Calculated properties

When the reaction Mo((CH3)3CN)2N* → Mo((CH3)3CN)N* + (CH3)3CN* on Mo/N-terminated β-Mo2N(001) is calculated with harmonic transition-state theory on RPBE//rev-vdW-DF2 (remark: the program warned about an electronic state; the saddle has no imaginary mode on a rigid slab), the log10 of the forward rate constant in s⁻¹ at 200 °C is 0.1, the log10 of the forward rate constant in s⁻¹ at 300 °C is 2.3, the log10 of the forward rate constant in s⁻¹ at 400 °C is 3.8 and the log10 of the reverse rate constant in s⁻¹ at 300 °C, per site at unit coverages is 3.8. When a freestanding (101)-oriented HfO2 thin film 16 cation layers thick, cut from the ferroelectric orthorhombic Pca2_1 phase (polar axis ∥ c, adsorbate-free, P+ and P− faces refer to the as-cut slab) is calculated with r2SCAN+rVV10 (remark: not checked against measurements; the film left that phase as it relaxed, and what it became depends on the search; the phase may yet survive in DFT; a lower form may have been missed), the mean nearest-neighbor cation–anion distance in cation layer 1 from the polarization's positive face is 2.037 Å, the mean nearest-neighbor cation–anion distance in cation layer 2 from the polarization's positive face is 2.081 Å, the mean nearest-neighbor cation–anion distance in cation layer 3 from the polarization's positive face is 2.109 Å, the mean nearest-neighbor cation–anion distance in cation layer 4 from the polarization's positive face is 2.100 Å, the mean nearest-neighbor cation–anion distance in cation layer 5 from the polarization's positive face is 2.104 Å and the mean nearest-neighbor cation–anion distance in cation layer 6 from the polarization's positive face is 2.114 Å. When the reaction SiH3* → SiH2* + H* (decomposition of an adsorbed fragment; the group's H moves to a surface Si atom that is three or more bonds from its site, and its Si atom bonds to a surface Si atom that is two bonds from its site) at the two atoms of one dimer (Si-SiH3 and Si-H) on otherwise bare Si(001)-(2×1) strained −3.0% in plane (surface cell area 2.22 nm²) is calculated with transition-state theory on RPBE//r2SCAN+rVV10 (remark: r2SCAN+rVV10 missed its lab check on barriers; a state with two lone dangling bonds may have a lower, spin-polarized form), the decadic logarithm of the kinetic constant for passing over the barrier, k in s⁻¹, at 400 °C is 2.2, the decadic logarithm of the kinetic constant for passing over the barrier, k in s⁻¹, at 600 °C is 4.4, the decadic logarithm of the kinetic constant for passing over the barrier, k in s⁻¹, at 800 °C is 5.8 and the decadic logarithm of the kinetic constant for passing over the barrier, k in s⁻¹, at 1000 °C is 6.7. When amorphous indium gallium oxide (In:Ga = 1:2 in atomic ratio) with interstitial oxygen (site with a peroxide configuration at q = 0, O–Ga = 1.95 Å and O–In = 2.18 Å on one O, O–In = 2.14 and 2.15 Å on the other, E_F at the CBM, referenced to ½O2) is calculated with HSE06 (relaxed in HSE06) (remark: a learned potential made the glass; not checked against measurements, and a related check on crystals missed; one site in one model), the E_form, charge state 0 is 0.62 eV.